{"formula": "monolayer HfS2/Cr(110) interface", "xc": "r²SCAN+rVV10 with HSE06 band edges", "remark": "this method failed a lab check: a barrier's change between two contacts, against spectra", "electron barrier [eV]": 0.464, "hole barrier [eV]": 1.589}
{"formula": "ErAs deposited on InGaP2(110)", "xc": "r2SCAN", "interface energy [J/m²]": -0.23}
{"formula": "P-6m2 TaN(11-20) on P-1 CaGe2O5(10-1)", "xc": "r²SCAN+rVV10", "remark": "this method failed a lab check: work of separation", "work of separation [J/m²]": 3.10}
{"formula": "monolayer ZrS2/TiC(100) interface", "xc": "r²SCAN+rVV10 with HSE06 band edges", "remark": "this method failed a lab check: a barrier's change between two contacts, against spectra", "electron barrier [eV]": 0.292, "hole barrier [eV]": 1.694}
{"formula": "Al0.0625Ga0.9375As0.0625Sb0.9375/Al0.4375Ga0.5625Sb on GaSb(001)", "xc": "HSE06 + spin-orbit coupling", "electron barrier from the first layer into the second [eV]": 0.416, "hole barrier from the first layer into the second [eV]": 0.141, "theoretical first layer's gap [eV]": 0.563, "theoretical second layer's gap [eV]": 1.120}
{"formula": "crystalline Ir3Ni gate electrode on a-HfO2, with 4.5 O/nm² at the interface", "xc": "r2SCAN", "remark": "a learned potential made the glass; this method failed its lab check", "effective work function [eV]": 5.474}
{"formula": "cubic MgSe(100)/chalcopyrite CaGeN2(001) interface", "xc": "r²SCAN+rVV10 with HSE06 band edges", "valence offset (film less substrate) [eV]": 0.11, "conduction offset (film less substrate) [eV]": -1.36}
{"formula": "Fm-3m CoSi2(111) on P63/mmc BN(0001)", "xc": "r²SCAN+rVV10 with HSE06 band edges", "remark": "this method failed a lab check: a barrier's change between two metals on one substrate", "electron barrier [eV]": 3.67, "hole barrier [eV]": 1.85}
{"formula": "GaP/AlxGa1−xP (x = 0.375) heterojunction (substrate: GaP(110))", "xc": "HSE06 + spin-orbit coupling", "electron barrier from the first layer into the second [eV]": -0.224, "hole barrier from the first layer into the second [eV]": 0.216, "theoretical first layer's gap [eV]": 2.218, "theoretical second layer's gap [eV]": 2.210}
{"formula": "Mo deposited on InP(100)", "xc": "r2SCAN", "interface energy [J/m²]": 0.71}
{"formula": "bilayer of MnCl2", "xc": "r²SCAN+rVV10", "work of separation [J/m²]": 0.19, "shear stiffness [GPa/nm]": 10.6, "gap between the layers' outermost nuclei [Å]": 3.059}
{"formula": "rhombohedral Ni3C(01-12)/α-BiNbO4(110)", "xc": "r²SCAN+rVV10 with HSE06 band edges", "remark": "this method failed a lab check: a barrier's change between two metals on one substrate", "electron barrier [eV]": 1.24, "hole barrier [eV]": 2.91}